First-principles data

tetragonal Ba2Pt3CuGe4 in P-4m2, tetragonal, Pt(Ge) (q = 0) (site 2 of 3), simulation box of 30 atoms by GGA-PBEsol -> D(E) averaged from about 0.4 eV below to about 0.4 eV above E_F 0.536 states/eV per atom
tetragonal neptunium in P4/nmm, tetragonal, Zr(Np) (site 2 of 2), 1 out of 32 by SOGGA -> D(E) averaged from about 0.4 eV below to about 0.4 eV above E_F 2.555 states/eV per atom
tetragonal Hf3Ge2 in P4/mbm, tetragonal, Ta(Hf) (6-fold site), 16.7% Ta doping by r²SCAN -> D(E) averaged from about 0.4 eV below to about 0.4 eV above E_F 0.530 states/eV per atom
tetragonal Zr4MnRh3 in P4/mmm, tetragonal, Ta(Zr) (8-fold site), 1 out of 16 by vdW-DF-C09 -> D(E) averaged from about 0.4 eV below to about 0.4 eV above E_F 0.838 states/eV per atom
rhombohedral NbW7 in R-3m, rhombohedral, Va(Nb) (q = 0), simulation box of 32 atoms by r²SCAN -> D(E) averaged from about 0.4 eV below to about 0.4 eV above E_F 0.458 states/eV per atom
tetragonal ordered Sr0.5Ca0.5Si2 in I-4m2, tetragonal, Na(Ca), 1 out of 5 by r²SCAN -> D(E) averaged from about 0.4 eV below to about 0.4 eV above E_F 0.292 states/eV per atom
orthorhombic Pt2AgGa in Fmmm, orthorhombic by r²SCAN -> D(E) averaged from about 0.4 eV below to about 0.4 eV above E_F 0.252 states/eV per atom
tetragonal NbZn2Ga in P4/mmm, tetragonal by MS0 -> D(E) averaged from about 0.4 eV below to about 0.4 eV above E_F 0.215 states/eV per atom
Y2RuNi in Fm-3m by mBEEF -> D(E) averaged from about 0.4 eV below to about 0.4 eV above E_F 0.534 states/eV per atom
cubic Fe6GaGe in Fm-3m, cubic by LAK -> D(E) averaged from about 0.4 eV below to about 0.4 eV above E_F 0.434 states/eV per atom, spin polarisation in the vicinity of the Fermi level -25.54 %, highest spin magnetic moment among all atomic sites 2.747 μ_B
tetragonal La2Pd4BiSb3 in P-4m2, tetragonal, Pd(Sb) (q = 0) (5-fold site), simulation box of 30 atoms by GGA-PBEsol -> D(E) averaged from about 0.4 eV below to about 0.4 eV above E_F 0.493 states/eV per atom
cubic MgPtSn in F-43m, cubic, Va(Sn) (q = 0), simulation box of 24 atoms by HSE (remark: doubtful) -> D(E) averaged from about 0.4 eV below to about 0.4 eV above E_F 0.351 states/eV per atom
tetragonal FeRh2S4 in I41/amd, tetragonal, Br(S), 1 out of 16 by MS-PBEl (remark: doubtful) -> D(E) averaged from about 0.4 eV below to about 0.4 eV above E_F 0.450 states/eV per atom, spin polarisation in the vicinity of the Fermi level -5.76 %, total spin moment per cell 3.952 μ_B, highest spin magnetic moment among all atomic sites 2.003 μ_B
monoclinic Sc3Ir6AlGa20 in C2, monoclinic by r²SCAN -> D(E) averaged from about 0.4 eV below to about 0.4 eV above E_F 0.401 states/eV per atom
monoclinic TaSn3S8 in P2/m, monoclinic, P(S) (site 1 of 4), 1 out of 16 by r2SCAN+D3(BJ) -> D(E) averaged from about 0.4 eV below to about 0.4 eV above E_F 0.309 states/eV per atom
rhombohedral PtAgF6 in R-3, rhombohedral, Cl(F), 1 out of 24 by MVS -> D(E) averaged from about 0.4 eV below to about 0.4 eV above E_F 0.683 states/eV per atom